First-principles data

Crystal & Symmetry & Functional & Remark & Bulk modulus [GPa] \\
\hline
Cu$_{2}$GeS$_{3}$ & Cmc2$_{1}$, No. 36 & DFT (PBEsol) & - & 86 \\
ordered CdAl$_{0.5}$In$_{1.5}$O$_{4}$ & R$\bar{3}$m, No. 166 & DFT (PBEsol) & - & 147 \\
V$_{2}$CdBr$_{6}$ & C2/m, No. 12 & rVV10 & not the ground state & 25 \\
Zn2AlGa3Se4S4 & P222 & SevenNet-l3i5 (machine-learned potential) & - & 46 \\
NbW2Ta & Immm & PET-OMat-S (machine-learned potential) & - & 233 \\
MgRh2Ni & I-4m2 & DFT (PBEsol) & - & 186 \\
AuAlS$_{2}$ & Ibam, No. 72 & r2SCAN+D3(BJ) & - & 32 \\
LaBiO$_{3}$ & Pnma, No. 62 & DFT (PBEsol) & - & 94 \\